Crystal; Symmetry; Theory; Result; experimental value
Pt7Ni3Si; Cmcm, No. 63; DFT (r2SCAN); "density 16.39 g/cm3; energy relative to the most stable decomposition products 133 meV atom⁻¹; cohesive energy 5.48 eV/atom; density of states at the Fermi energy 0.70 per eV per atom"; -
V6CrIr; I4/mmm; DFT (r2SCAN); "density 8.75 g/cm3; energy relative to the most stable decomposition products 29 meV atom⁻¹; cohesive energy 5.10 eV/atom; density of states at the Fermi energy 0.59 per eV per atom"; -
VO; Pmmn; DFT (r2SCAN); "density 5.72 g/cm3; energy relative to the most stable decomposition products 35 meV atom⁻¹; cohesive energy 5.98 eV/atom"; "VO (cubic, Fm-3m): cohesive energy = 6.1555 eV per atom (0 K); VO (rock-salt, Fm-3m): density = 5.758 g/cm³ (287 K)"
Hf5Ge3B; P6_3/mcm, No. 193; DFT (r2SCAN); "density 12.00 g/cm3; energy relative to the most stable decomposition products 10 meV atom⁻¹; cohesive energy 6.32 eV/atom; density of states at the Fermi energy 0.53 per eV per atom"; -